Computed values

Calculations on CaB₂S₄ [R3̄] with r2SCAN yield an average Bader volume of Ca of 15.4 Å^3, an average Bader volume of B of 4.2 Å^3 and an average Bader volume of S of 30.4 Å^3.
With r2SCAN+rVV10, we obtain for C₁₆H₁₆N₂O₂S [P1̄] an average Bader volume of C of 9.9 Å^3, an average Bader volume of H of 6.0 Å^3, an average Bader volume of O of 15.5 Å^3, an average Bader volume of N of 12.9 Å^3 and an average Bader volume of S of 31.9 Å^3.
Calculations on AuSn₄ [I4₁/a] with r2SCAN yield an average Bader volume of Au of 25.1 Å^3 and an average Bader volume of Sn of 26.4 Å^3.
Calculations on Ga₃Ge [Fm3̄m] with r2SCAN yield an average Bader volume of Ga of 17.7 Å^3 and an average Bader volume of Ge of 20.3 Å^3.
With r2SCAN+rVV10, we obtain for Ca₂SnBi₄ [I4/mmm] an average Bader volume of Ca of 15.5 Å^3, an average Bader volume of Sn of 29.9 Å^3 and an average Bader volume of Bi of 40.2 Å^3.
Calculations on RhIrZnSi [F4̄3m] with r2SCAN yield an average Bader volume of Rh of 15.0 Å^3, an average Bader volume of Ir of 17.9 Å^3, an average Bader volume of Zn of 9.1 Å^3 and an average Bader volume of Si of 9.8 Å^3.
With r2SCAN, we obtain for Pd₅SnTe [P4/mmm] an average Bader volume of Pd of 17.4 Å^3, an average Bader volume of Sn of 16.0 Å^3 and an average Bader volume of Te of 20.9 Å^3.
With r2SCAN+U+rVV10, we obtain for Tl₃CoCl₆ [Cmc2₁] an average Bader volume of Tl of 29.1 Å^3, an average Bader volume of Co of 12.9 Å^3 and an average Bader volume of Cl of 31.3 Å^3.
Calculations on Ti₄CoC₂ [Cmcm] with r2SCAN yield an average Bader volume of Ti of 9.8 Å^3, an average Bader volume of Co of 20.2 Å^3 and an average Bader volume of C of 13.3 Å^3.
Calculations on InSb₂Se [Cm] with r2SCAN+rVV10 yield an average Bader volume of In of 23.2 Å^3, an average Bader volume of Sb of 30.3 Å^3 and an average Bader volume of Se of 30.8 Å^3.
Calculations on CaLa7Mn8O24 [Pm] with r2SCAN+U yield an average Bader volume of Ca of 12.1 Å^3, an average Bader volume of La of 17.3 Å^3, an average Bader volume of Mn of 7.3 Å^3 and an average Bader volume of O of 11.9 Å^3.
With r2SCAN+rVV10, we obtain for C₁₇H₁₆O₄S₂ [C2/c] an average Bader volume of C of 11.1 Å^3, an average Bader volume of H of 6.3 Å^3, an average Bader volume of O of 18.0 Å^3 and an average Bader volume of S of 6.7 Å^3.
With r2SCAN, we obtain for Mg₇Bi [P6̄m2] an average Bader volume of Mg of 14.5 Å^3 and an average Bader volume of Bi of 53.2 Å^3.
With r2SCAN, we obtain for PdPt₆Cu [Fm3̄m] an average Bader volume of Pd of 13.2 Å^3, an average Bader volume of Pt of 15.8 Å^3 and an average Bader volume of Cu of 10.1 Å^3.
With r2SCAN+U, we obtain for BaVF5 [P212121] an average Bader volume of Ba of 23.3 Å^3, an average Bader volume of V of 7.7 Å^3 and an average Bader volume of F of 13.9 Å^3.
With r2SCAN, we obtain for NiPt5Bi [P4/mmm] an average Bader volume of Ni of 9.8 Å^3, an average Bader volume of Pt of 17.9 Å^3 and an average Bader volume of Bi of 21.3 Å^3.